Relaxed structures from a DFT study of Ge on Al's site in GaAlSb2 (P-4m2)

They can include metastable forms and reference structures, such as a clean host or a free molecule. Learned potentials proposed many of the starting structures, and made any amorphous part.

A periodic cell (Al11Ga12GeSb24, net moment 1 μB), relaxed in DD-RSH-CAM:
48
Lattice="-4.3383 -8.6766 -6.1288 4.3383 -8.6766 6.1288 -8.6766 4.3383 6.1288" pbc="T T T"
Al -6.497 -6.507 -3.068
Ge -2.164 -6.498 -3.043
Sb -2.177 -13.024 -1.548
Sb -6.512 -8.673 -1.543
Sb -2.173 -8.73 -1.511
Sb -6.502 -4.337 -1.549
Sb -2.166 -4.27 -1.496
Ga -0.006 -13.012 -0.009
Ga -4.353 -8.678 0.01
Ga 0.004 -8.683 0.011
Ga -8.677 -4.353 -0.01
Ga -4.35 -4.327 0.013
Ga 0.011 -4.319 0.025
Sb -0.021 -15.196 1.492
Sb -0.004 -10.858 1.543
Sb -4.342 -10.849 1.539
Sb -8.674 -6.511 1.54
Sb -4.33 -6.504 1.534
Sb 0.005 -6.504 1.53
Sb -8.641 -2.175 1.497
Sb -4.345 -2.159 1.547
Sb 0.006 -2.154 1.556
Al -6.51 -10.845 3.067
Al -2.173 -10.84 3.069
Al 2.162 -10.84 3.061
Al -10.839 -6.514 3.067
Al -6.501 -6.507 3.061
Al -2.159 -6.498 3.061
Al -6.513 -2.163 3.081
Al -2.17 -2.167 3.072
Sb -6.509 -13.02 4.579
Sb -6.512 -8.674 4.581
Sb -2.17 -8.668 4.583
Sb 2.164 -8.673 4.574
Sb -6.513 -4.344 4.586
Sb -2.171 -4.335 4.589
Sb -6.513 0.012 4.591
Ga -4.343 -8.667 6.118
Ga 0.001 -8.676 6.127
Ga -4.343 -4.34 6.129
Ga -0.002 -4.34 6.131
Ga -4.341 0.001 6.131
Sb -4.343 -6.508 7.663
Sb 0.003 -6.51 7.665
Sb -4.333 -2.17 7.66
Al -2.171 -6.507 9.186
Al -6.501 -2.168 9.192
Ga -4.342 -4.356 12.238

A periodic cell (Al11Ga12GeSb24, charge -3), relaxed in DD-RSH-CAM:
48
Lattice="-4.3383 -8.6766 -6.1288 4.3383 -8.6766 6.1288 -8.6766 4.3383 6.1288" pbc="T T T"
Ga -4.382 -8.569 -5.973
Sb -4.01 -6.536 -4.32
Al -6.388 -6.574 -3.147
Al -2.167 -10.797 -2.974
Sb -2.272 -8.46 -1.771
Sb -6.529 -4.431 -1.563
Sb -2.205 -4.344 -1.627
Sb -2.151 -13.01 -1.514
Sb -6.528 -8.669 -1.486
Ga -0.196 -8.727 -0.091
Ga -8.74 -4.374 -0.076
Ga -4.274 -8.842 -0.037
Ga -8.73 -8.586 -0.026
Ga -4.349 -4.45 0.001
Ga -0.085 -4.209 0.003
Ga -0.031 -13.181 0.145
Sb -0.028 -6.492 1.435
Sb -8.646 -2.13 1.356
Sb -0.029 -10.877 1.516
Sb -4.376 -6.63 1.528
Sb -4.313 -2.24 1.524
Sb -4.389 -10.926 1.626
Sb -8.718 -6.478 1.566
Sb 0 -2.119 1.621
Al 2.153 -10.822 3.049
Al -2.165 -6.495 3.008
Al 2.108 -6.482 3.046
Al -6.535 -2.125 3
Al -6.578 -10.867 3.09
Al -2.168 -10.917 3.083
Al -6.528 -6.485 3.061
Al -2.176 -2.154 3.11
Ge -9.193 -1.971 3.908
Sb -2.159 -8.676 4.522
Sb -6.643 -13.051 4.587
Sb -6.599 -8.664 4.584
Sb 2.184 -8.661 4.597
Sb -2.196 -4.359 4.602
Sb -6.587 -4.299 4.575
Sb -6.581 0.015 4.57
Ga -4.356 -8.622 6.021
Ga -0.008 -8.734 6.115
Ga -4.4 -4.314 6.118
Ga -0.003 -4.375 6.151
Sb -4.357 -6.503 7.631
Sb -4.384 -2.12 7.63
Sb 0.022 -6.568 7.665
Al -2.177 -6.51 9.172

A periodic cell (Al11Ga12GeSb24, charge -2, net moment 1 μB), relaxed in DD-RSH-CAM:
48
Lattice="-4.3383 -8.6766 -6.1288 4.3383 -8.6766 6.1288 -8.6766 4.3383 6.1288" pbc="T T T"
Sb -4.01 -6.533 -4.346
Al -6.387 -6.54 -3.175
Al -2.165 -10.835 -3.031
Sb -2.242 -8.589 -1.661
Sb -6.536 -4.413 -1.568
Sb -2.207 -4.344 -1.591
Sb -2.158 -13.021 -1.535
Sb -6.533 -8.652 -1.536
Ga -8.73 -4.365 -0.064
Ga -0.133 -8.766 -0.028
Ga -4.338 -8.731 -0.013
Ga -4.365 -4.387 -0.001
Ga -0.075 -4.222 0.01
Ga -0.05 -17.221 0.116
Ga -0.044 -13.186 0.124
Sb -0.026 -6.507 1.444
Sb -8.676 -2.138 1.394
Sb -0.018 -10.913 1.535
Sb -4.369 -6.556 1.538
Sb -8.703 -6.496 1.533
Sb -4.319 -2.197 1.53
Sb -4.365 -10.879 1.563
Sb 0 -2.1 1.583
Al -2.16 -6.503 3.026
Al 2.115 -6.502 3.04
Al -6.544 -2.138 3.005
Al -6.546 -10.851 3.069
Al -2.175 -10.893 3.079
Al -6.535 -6.498 3.065
Al -2.168 -2.157 3.09
Ge -9.297 -2.083 3.972
Sb -2.17 -8.678 4.55
Sb -6.612 -13.027 4.584
Sb -6.599 -8.669 4.589
Sb 2.172 -8.676 4.585
Sb -2.196 -4.351 4.59
Sb -6.581 -4.314 4.576
Sb -6.573 0.019 4.573
Ga -4.372 -8.63 6.046
Ga -0.008 -8.702 6.116
Ga -0.005 -4.357 6.125
Ga -4.39 -4.327 6.111
Ga -4.38 0.042 6.099
Sb -4.35 -6.505 7.638
Sb -4.373 -2.144 7.634
Sb 0.018 -6.533 7.658
Al -6.515 -6.505 9.179
Al -2.171 -6.499 9.175

A periodic cell (Al11Ga12GeSb24, charge +1), relaxed in HSE06:
48
Lattice="-4.3383 -8.6766 -6.1288 4.3383 -8.6766 6.1288 -8.6766 4.3383 6.1288" pbc="T T T"
Al -6.516 -6.5 -3.026
Sb -2.166 -13.008 -1.523
Sb -6.522 -8.686 -1.536
Sb -2.174 -8.678 -1.525
Sb -6.523 -4.32 -1.523
Sb -2.176 -4.341 -1.533
Ga -4.339 -13.008 0
Ga -4.37 -8.652 0.004
Ga -8.705 -4.36 0.002
Ga -4.366 -4.36 0.006
Sb -0.016 -15.177 1.514
Sb -4.325 -10.835 1.51
Sb -0.007 -10.83 1.524
Sb -8.677 -6.516 1.527
Sb -4.341 -6.507 1.541
Sb -0.004 -6.509 1.55
Sb -8.666 -2.167 1.518
Sb -4.346 -2.175 1.508
Sb -0.023 -2.188 1.513
Al -6.498 -10.839 3.049
Al -10.856 -6.517 3.039
Al -2.173 -10.836 3.067
Al -6.514 -6.504 3.068
Al -2.177 -6.51 3.085
Al 2.178 -6.507 3.076
Ge -10.851 -2.172 3.054
Al -6.497 -2.178 3.089
Al -2.187 -2.179 3.064
Sb -6.507 -13.009 4.579
Sb -6.503 -8.678 4.585
Sb -2.171 -8.684 4.612
Sb 2.171 -8.681 4.61
Sb -6.499 -4.346 4.603
Sb -2.167 -4.337 4.6
Sb -6.495 0.001 4.591
Ga -0.001 -8.67 6.137
Ga -8.657 -8.646 6.121
Ga -4.356 -8.649 6.131
Ga -8.654 -4.312 6.134
Ga -4.33 -4.33 6.135
Ga -8.654 -0.031 6.127
Ga -4.342 -0.01 6.138
Ga -8.658 4.317 6.124
Sb -4.32 -6.497 7.657
Sb 0.021 -6.499 7.651
Sb -4.338 -2.172 7.662
Al -6.498 -6.494 9.168
Al -2.15 -6.508 9.191

A periodic cell (Al11Ga12GeSb24, charge -1), relaxed in HSE06:
48
Lattice="-4.3383 -8.6766 -6.1288 4.3383 -8.6766 6.1288 -8.6766 4.3383 6.1288" pbc="T T T"
Al -6.411 -6.515 -3.185
Al -2.175 -10.853 -3.074
Sb -6.532 -8.644 -1.563
Sb -6.544 -4.39 -1.563
Sb -2.176 -13.018 -1.544
Sb -2.191 -8.718 -1.523
Sb -2.198 -4.324 -1.534
Ga -0.046 -8.779 0.034
Ga -4.374 -8.672 -0.007
Ga -8.719 -4.354 -0.044
Ga -4.38 -4.345 -0.012
Ga -0.05 -4.246 0.017
Ga -0.059 -17.22 0.069
Ga -0.055 -13.158 0.08
Sb -8.684 -2.151 1.433
Sb -4.352 -10.854 1.517
Sb -0.007 -10.931 1.544
Sb -8.694 -6.505 1.507
Sb -4.358 -6.508 1.521
Sb -0.021 -6.516 1.46
Sb -4.318 -2.172 1.518
Sb 0.002 -2.095 1.538
Sb 0.264 -15.194 1.703
Al -2.163 -6.511 3.039
Al 2.128 -6.51 3.041
Al -6.534 -2.157 3.011
Al -2.18 -10.868 3.073
Al 2.163 -10.855 3.055
Al -6.529 -10.84 3.058
Al -6.531 -6.504 3.061
Al -2.16 -2.158 3.068
Ge -9.45 -2.179 4.018
Sb -6.577 -13.008 4.596
Sb -6.583 -8.668 4.593
Sb -2.182 -8.676 4.58
Sb 2.156 -8.681 4.578
Sb -6.553 -4.329 4.584
Sb -2.194 -4.343 4.582
Sb -6.556 0.018 4.576
Ga -0.009 -8.679 6.114
Ga -4.383 -8.645 6.074
Ga -4.373 -4.337 6.11
Ga -0.015 -4.345 6.107
Ga -4.37 0.011 6.095
Sb -4.348 -6.507 7.639
Sb 0.005 -6.507 7.641
Sb -4.364 -2.159 7.631
Al -2.17 -6.488 9.181

A periodic cell (Al11Ga12GeSb24, atomic moments summing to 0.5 μB), relaxed in HSE06:
48
Lattice="-4.3383 -8.6766 -6.1288 4.3383 -8.6766 6.1288 -8.6766 4.3383 6.1288" pbc="T T T"
Al -6.496 -6.507 -3.068
Ge -2.165 -6.498 -3.043
Sb -2.177 -13.024 -1.539
Sb -6.512 -8.673 -1.534
Sb -2.173 -8.73 -1.502
Sb -6.502 -4.337 -1.54
Sb -2.166 -4.27 -1.486
Ga -0.006 -13.011 -0.009
Ga -4.353 -8.678 0.01
Ga 0.004 -8.684 0.011
Ga -8.677 -4.353 -0.01
Ga -4.35 -4.327 0.013
Ga 0.011 -4.318 0.025
Sb -0.02 -15.196 1.483
Sb -0.005 -10.858 1.534
Sb -4.341 -10.849 1.529
Sb -8.673 -6.51 1.53
Sb -4.33 -6.504 1.525
Sb 0.006 -6.504 1.52
Sb -8.642 -2.175 1.488
Sb -4.345 -2.159 1.537
Sb 0.005 -2.154 1.547
Al -6.509 -10.846 3.067
Al -2.174 -10.84 3.069
Al 2.162 -10.84 3.06
Al -10.839 -6.514 3.067
Al -6.502 -6.507 3.062
Al -2.159 -6.498 3.06
Al -6.513 -2.164 3.08
Al -2.17 -2.167 3.073
Sb -6.509 -13.019 4.588
Sb -6.512 -8.675 4.591
Sb -2.169 -8.668 4.592
Sb 2.164 -8.674 4.583
Sb -6.513 -4.344 4.595
Sb -2.171 -4.336 4.599
Sb -6.513 0.011 4.601
Ga -4.343 -8.667 6.118
Ga 0 -8.675 6.127
Ga -4.343 -4.339 6.128
Ga -0.002 -4.341 6.131
Ga -4.341 0.001 6.131
Sb -4.343 -6.508 7.654
Sb 0.002 -6.51 7.656
Sb -4.334 -2.17 7.652
Al -2.172 -6.507 9.187
Al -6.502 -2.168 9.192
Ga -4.342 -4.356 12.238

A periodic cell (Al11Ga12GeSb24, charge -3), relaxed in HSE06:
48
Lattice="-4.3383 -8.6766 -6.1288 4.3383 -8.6766 6.1288 -8.6766 4.3383 6.1288" pbc="T T T"
Ga -4.383 -8.588 -5.992
Sb -4.062 -6.54 -4.366
Al -6.407 -6.575 -3.133
Al -2.166 -10.797 -2.979
Sb -2.257 -8.47 -1.747
Sb -6.53 -4.425 -1.554
Sb -2.187 -4.337 -1.603
Sb -2.156 -13.008 -1.512
Sb -6.531 -8.676 -1.477
Ga -0.182 -8.722 -0.084
Ga -8.736 -4.371 -0.069
Ga -4.277 -8.837 -0.035
Ga -8.73 -8.588 -0.028
Ga -4.348 -4.443 -0.002
Ga -0.071 -4.216 0.006
Ga -0.029 -13.164 0.129
Sb -0.029 -6.489 1.441
Sb -8.634 -2.131 1.357
Sb -0.03 -10.875 1.515
Sb -4.379 -6.619 1.524
Sb -4.315 -2.235 1.518
Sb -4.393 -10.926 1.621
Sb -8.717 -6.483 1.558
Sb 0 -2.125 1.611
Al 2.153 -10.828 3.05
Al -2.171 -6.498 3.012
Al 2.112 -6.482 3.046
Al -6.532 -2.125 3.005
Al -6.578 -10.872 3.091
Al -2.173 -10.916 3.083
Al -6.531 -6.485 3.061
Al -2.176 -2.156 3.108
Ge -9.195 -1.969 3.9
Sb -2.159 -8.678 4.534
Sb -6.633 -13.056 4.591
Sb -6.585 -8.666 4.587
Sb 2.177 -8.663 4.597
Sb -2.196 -4.359 4.607
Sb -6.581 -4.299 4.58
Sb -6.576 0.015 4.574
Ga -4.352 -8.626 6.03
Ga -0.007 -8.73 6.116
Ga -4.397 -4.312 6.117
Ga -0.005 -4.371 6.151
Sb -4.358 -6.498 7.622
Sb -4.382 -2.121 7.623
Sb 0.016 -6.562 7.657
Al -2.183 -6.512 9.172

A periodic cell (Al11Ga12GeSb24, charge -2, atomic moments summing to 0.4 μB), relaxed in HSE06:
48
Lattice="-4.3383 -8.6766 -6.1288 4.3383 -8.6766 6.1288 -8.6766 4.3383 6.1288" pbc="T T T"
Al -6.408 -6.541 -3.16
Al -2.165 -10.833 -3.032
Sb -2.228 -8.597 -1.64
Sb -6.537 -4.405 -1.558
Sb -2.192 -4.338 -1.57
Sb -2.164 -13.021 -1.533
Sb -6.532 -8.66 -1.523
Ga -8.727 -4.362 -0.058
Ga -0.121 -8.76 -0.025
Ga -4.335 -8.732 -0.011
Ga -4.363 -4.384 -0.004
Ga -0.063 -4.229 0.014
Ga -0.049 -17.241 0.098
Ga -0.043 -13.168 0.107
Sb -0.027 -6.508 1.448
Sb -8.661 -2.138 1.394
Sb -0.017 -10.908 1.531
Sb -4.372 -6.551 1.531
Sb -8.704 -6.497 1.526
Sb -4.321 -2.195 1.524
Sb -4.369 -10.88 1.561
Sb 0 -2.107 1.575
Sb 0.272 -15.211 1.735
Al -2.166 -6.504 3.028
Al 2.119 -6.503 3.04
Al -6.54 -2.137 3.012
Al -6.549 -10.856 3.07
Al -2.176 -10.891 3.077
Al 2.161 -10.847 3.053
Al -6.538 -6.498 3.064
Al -2.168 -2.158 3.088
Ge -9.302 -2.079 3.964
Sb -6.602 -13.032 4.589
Sb -6.586 -8.67 4.592
Sb -2.169 -8.677 4.558
Sb 2.166 -8.678 4.588
Sb -2.195 -4.351 4.595
Sb -6.574 -4.315 4.582
Sb -6.568 0.02 4.579
Ga -0.008 -8.7 6.117
Ga -4.367 -8.633 6.052
Ga -0.007 -4.353 6.125
Ga -4.387 -4.326 6.111
Ga -4.379 0.044 6.098
Sb -4.353 -6.502 7.631
Sb 0.012 -6.529 7.648
Sb -4.372 -2.143 7.626
Al -2.174 -6.5 9.174

A periodic cell (Al11Ga12GeSb24, charge +1), relaxed in DD-RSH-CAM with forces of up to 0.11 eV/Å left:
48
Lattice="-4.3383 -8.6766 -6.1288 4.3383 -8.6766 6.1288 -8.6766 4.3383 6.1288" pbc="T T T"
Al -2.209 -10.859 -3.119
Al -6.505 -6.481 -3.038
Sb -6.522 -8.673 -1.569
Sb -2.18 -8.658 -1.582
Sb -2.173 -4.36 -1.574
Sb -2.174 -12.995 -1.538
Sb -6.521 -4.317 -1.526
Ga -4.343 -13.005 -0.003
Ga -4.366 -8.606 -0.038
Ga -8.705 -4.445 0
Ga -0.001 -4.449 0
Ga -4.346 -4.341 -0.003
Sb -0.003 -15.146 1.503
Sb -4.332 -10.803 1.494
Sb -4.339 -6.488 1.538
Sb -8.684 -2.208 1.513
Sb -4.346 -2.188 1.543
Sb -0.037 -2.208 1.479
Sb -0.026 -10.806 1.557
Sb -8.677 -6.55 1.557
Sb -0.019 -6.552 1.565
Ge -10.855 -2.167 3.021
Al -6.488 -10.824 3.054
Al -2.204 -10.819 3.079
Al -6.5 -6.488 3.077
Al -2.189 -6.516 3.098
Al 2.171 -6.498 3.072
Al -6.515 -2.19 3.097
Al -2.173 -2.184 3.062
Sb -6.507 -13.009 4.568
Sb -6.5 -8.662 4.582
Sb -2.134 -8.679 4.634
Sb 2.169 -8.671 4.601
Sb -6.471 -4.343 4.627
Sb -2.173 -4.337 4.598
Sb -6.508 -0.013 4.59
Ga -4.34 -8.679 6.118
Ga -8.664 -8.568 6.115
Ga -8.67 -4.337 6.118
Ga -4.335 -0.009 6.124
Ga 0.052 -8.672 6.211
Ga -4.285 -4.336 6.21
Sb -4.323 -6.532 7.672
Sb 0.017 -6.481 7.68
Sb -4.332 -2.153 7.685
Al -6.5 -6.484 9.166
Al -2.165 -6.515 9.205
Ga -4.327 -4.342 12.247

A periodic cell (Al11Ga12GeSb24, atomic moments summing to 0.6 μB), relaxed in DD-RSH-CAM:
48
Lattice="-4.3383 -8.6766 -6.1288 4.3383 -8.6766 6.1288 -8.6766 4.3383 6.1288" pbc="T T T"
Al -6.508 -6.502 -3.098
Ge -2.174 -6.472 -3.063
Sb -6.516 -8.669 -1.555
Sb -6.505 -4.349 -1.556
Sb -2.178 -12.996 -1.549
Sb -2.176 -8.712 -1.526
Sb -2.129 -4.257 -1.484
Ga -0.001 -17.344 -0.003
Ga -4.355 -8.762 -0.003
Ga -0.001 -8.665 0
Ga -8.692 -4.425 -0.023
Ga -4.336 -4.347 -0.002
Ga 0.059 -4.314 0.082
Sb -0.028 -15.131 1.464
Sb -8.671 -6.533 1.549
Sb -4.335 -6.541 1.496
Sb 0.003 -6.503 1.548
Sb -8.651 -2.211 1.476
Sb -4.359 -10.883 1.552
Sb -0.004 -10.809 1.562
Sb -4.355 -2.204 1.555
Sb 0.003 -2.128 1.56
Al -6.522 -10.828 3.085
Al -2.186 -10.845 3.069
Al 2.17 -10.821 3.075
Al -10.845 -6.496 3.063
Al -6.481 -6.482 3.055
Al -2.185 -6.498 3.051
Al 2.166 -6.494 3.083
Al -6.53 -2.174 3.08
Al -2.179 -2.164 3.068
Sb -6.523 -13.021 4.573
Sb -2.184 -8.674 4.572
Sb 2.165 -8.664 4.59
Sb -6.498 -8.646 4.584
Sb -6.484 -4.333 4.614
Sb -2.174 -4.333 4.587
Sb -6.51 0.01 4.587
Ga -0.016 -8.767 6.119
Ga -4.338 -8.678 6.13
Ga -8.672 -8.57 6.109
Ga -0.003 -4.351 6.124
Ga -4.343 -0.004 6.126
Ga -4.295 -4.334 6.198
Sb -0.005 -6.552 7.625
Sb -4.34 -6.522 7.676
Sb -4.34 -2.154 7.681
Al -2.16 -6.509 9.177

A periodic cell (Al11Ga12GeSb24, charge -1), relaxed in DD-RSH-CAM with forces of up to 0.12 eV/Å left:
48
Lattice="-4.3383 -8.6766 -6.1288 4.3383 -8.6766 6.1288 -8.6766 4.3383 6.1288" pbc="T T T"
Al -6.451 -6.507 -3.17
Sb -6.555 -8.657 -1.581
Sb -6.528 -4.375 -1.562
Sb -2.176 -13.019 -1.544
Sb -2.169 -8.724 -1.506
Sb -2.163 -4.294 -1.509
Ga -4.397 -8.673 -0.066
Ga -8.743 -4.344 -0.092
Ga -0.013 -13.148 0.022
Ga -0.005 -8.705 0.028
Ga -4.349 -4.342 0.002
Ga 0.005 -4.201 0.013
Ga -0.134 -17.258 0.104
Sb -0.004 -10.911 1.523
Sb -4.361 -10.842 1.522
Sb -8.685 -6.491 1.516
Sb -4.352 -6.523 1.523
Sb -0.006 -6.474 1.49
Sb -8.649 -2.178 1.471
Sb -4.317 -2.155 1.514
Sb 0.009 -2.101 1.595
Sb 0.168 -15.186 1.665
Al -2.174 -10.877 3.048
Al 2.145 -10.859 3.045
Al -2.163 -6.51 3.038
Al -6.501 -2.153 3.027
Al -6.525 -10.864 3.071
Al -10.828 -6.511 3.076
Al -6.521 -6.526 3.057
Al 2.139 -6.507 3.056
Al -2.177 -2.174 3.074
Ge -9.493 -2.17 4.012
Sb -2.212 -8.688 4.546
Sb -6.552 -4.339 4.55
Sb -6.625 -13.021 4.608
Sb -6.525 -8.687 4.586
Sb 2.131 -8.69 4.562
Sb -2.183 -4.351 4.581
Sb -6.515 0.021 4.581
Ga -4.348 -8.671 6.127
Ga -0.058 -8.675 6.056
Ga -4.392 -4.343 6.059
Ga -0.005 -4.344 6.133
Ga -4.346 0.001 6.138
Sb -4.357 -6.5 7.65
Sb -0.02 -6.523 7.65
Sb -4.359 -2.188 7.649
Al -2.184 -6.488 9.189

A periodic cell (Al11Ga12GeSb24, atomic moments summing to 0.6 μB), relaxed in DD-RSH-CAM with forces of up to 0.10 eV/Å left:
48
Lattice="-4.3383 -8.6766 -6.1288 4.3383 -8.6766 6.1288 -8.6766 4.3383 6.1288" pbc="T T T"
Al -2.173 -10.814 -3.071
Al -6.486 -6.479 -3.066
Ge -2.17 -6.459 -3.059
Sb -2.216 -13.003 -1.592
Sb -6.506 -8.66 -1.55
Sb -2.175 -8.698 -1.525
Sb -6.5 -4.325 -1.538
Sb -2.131 -4.248 -1.478
Ga -4.34 -13.01 0.003
Ga -4.352 -8.751 0
Ga -8.688 -4.425 -0.006
Ga -4.333 -4.339 0.002
Ga 0.056 -4.322 0.081
Sb -0.031 -15.157 1.47
Sb -0.013 -10.858 1.518
Sb -8.676 -6.544 1.547
Sb -4.327 -6.532 1.509
Sb 0.006 -6.516 1.54
Sb -8.648 -2.204 1.485
Sb -4.337 -10.866 1.563
Sb -4.339 -2.18 1.558
Sb -0.002 -2.131 1.561
Al -6.488 -6.5 3.045
Al -6.526 -10.837 3.06
Al -2.157 -10.818 3.083
Al 2.139 -10.823 3.07
Al -2.169 -6.502 3.063
Al -6.519 -2.154 3.073
Al -2.176 -2.162 3.083
Sb -6.515 -13.012 4.583
Sb -6.512 -8.663 4.573
Sb -2.141 -8.654 4.617
Sb 2.164 -8.656 4.589
Sb -6.513 -4.34 4.574
Sb -2.175 -4.338 4.594
Sb -6.509 0.017 4.594
Ga -8.734 -8.66 6.045
Ga -4.341 -8.68 6.125
Ga -4.353 -4.421 6.127
Ga -8.674 -4.338 6.124
Ga -4.334 -0.011 6.122
Ga 0.044 -8.673 6.202
Sb -4.338 -2.203 7.632
Sb -4.356 -6.54 7.685
Sb 0.007 -6.488 7.683
Al -2.177 -6.496 9.193
Al -6.494 -2.169 9.181
Ga -4.341 -4.336 12.248

A periodic cell (Al11Ga12GeSb24, charge -3), relaxed in DD-RSH-CAM:
48
Lattice="-4.3383 -8.6766 -6.1288 4.3383 -8.6766 6.1288 -8.6766 4.3383 6.1288" pbc="T T T"
Al -6.429 -6.545 -3.137
Sb -2.262 -8.534 -1.68
Sb -2.186 -12.994 -1.587
Sb -6.517 -4.397 -1.566
Sb -2.12 -4.302 -1.577
Sb -6.527 -8.672 -1.508
Ga -8.745 -4.354 -0.1
Ga -4.329 -8.821 -0.003
Ga -8.684 -8.651 0.003
Ga -0.213 -8.748 -0.011
Ga -4.324 -4.375 -0.005
Ga -0.131 -17.275 0.101
Ga -0.113 -13.127 0.093
Sb -8.601 -2.161 1.41
Sb -4.358 -6.584 1.532
Sb -8.678 -6.497 1.531
Sb -0.025 -6.476 1.454
Sb -4.39 -10.91 1.63
Sb -0.034 -10.893 1.552
Sb -4.319 -2.218 1.577
Sb 0.018 -2.099 1.608
Sb 0.177 -15.209 1.679
Al -2.157 -6.503 3.019
Al 2.121 -6.493 3.027
Al -6.564 -10.866 3.105
Al -2.179 -10.893 3.092
Al -6.513 -6.512 3.059
Al -10.805 -6.439 3.104
Al -2.145 -2.151 3.097
Al -6.538 -2.121 3.067
Ge -9.264 -2.001 3.91
Sb -2.175 -8.678 4.549
Sb -6.66 -13.055 4.58
Sb -6.578 -8.672 4.614
Sb 2.13 -8.685 4.553
Sb -6.627 -4.326 4.575
Sb -2.181 -4.349 4.575
Sb -6.509 0.04 4.577
Ga -4.409 -4.331 6.04
Ga -0.017 -8.779 6.128
Ga -4.346 -8.663 6.108
Ga 0.002 -4.349 6.135
Ga -8.67 0.147 6.135
Sb 0.016 -6.562 7.641
Sb -4.337 -6.489 7.621
Sb -4.361 -2.173 7.633
Al -6.497 -6.509 9.154
Al -2.162 -6.496 9.161

A periodic cell (Al11Ga12GeSb24, charge -2, atomic moments summing to 0.4 μB), relaxed in DD-RSH-CAM with forces of up to 0.19 eV/Å left:
48
Lattice="-4.3383 -8.6766 -6.1288 4.3383 -8.6766 6.1288 -8.6766 4.3383 6.1288" pbc="T T T"
Al -6.435 -6.515 -3.145
Al -2.154 -10.808 -3.042
Sb -2.179 -13.003 -1.569
Sb -2.228 -8.623 -1.604
Sb -6.521 -4.373 -1.556
Sb -6.522 -8.654 -1.524
Sb -2.148 -4.279 -1.542
Ga -0.088 -8.787 -0.063
Ga -8.745 -4.342 -0.09
Ga -0.03 -13.167 0.03
Ga -4.343 -8.798 0.007
Ga -8.684 -8.661 0.004
Ga -4.336 -4.357 0.002
Ga 0.001 -4.194 0.01
Ga -0.13 -17.265 0.101
Sb -0.027 -6.506 1.435
Sb -8.643 -2.151 1.438
Sb -0.018 -10.923 1.516
Sb -4.342 -6.564 1.522
Sb -8.691 -6.489 1.523
Sb -4.377 -10.903 1.606
Sb -4.326 -2.204 1.579
Sb -0.001 -2.098 1.602
Sb 0.177 -15.204 1.674
Al -6.512 -6.51 3.034
Al -2.149 -6.507 3.03
Al 2.099 -6.493 3.033
Al -6.563 -10.86 3.088
Al -2.164 -10.874 3.077
Al -2.161 -2.15 3.108
Al -6.547 -2.116 3.054
Ge -9.381 -2.068 3.961
Sb -6.573 -4.329 4.539
Sb -6.645 -13.028 4.598
Sb -6.545 -8.666 4.582
Sb -2.173 -8.679 4.567
Sb 2.128 -8.678 4.56
Sb -2.175 -4.348 4.583
Sb -6.517 0.048 4.582
Ga -4.4 -4.333 6.047
Ga -0.013 -8.767 6.131
Ga -4.35 -8.658 6.111
Ga 0.003 -4.351 6.136
Sb -4.354 -6.486 7.634
Sb -4.377 -2.176 7.642
Sb 0.001 -6.55 7.654
Al -6.526 -6.499 9.159
Al -2.178 -6.478 9.172
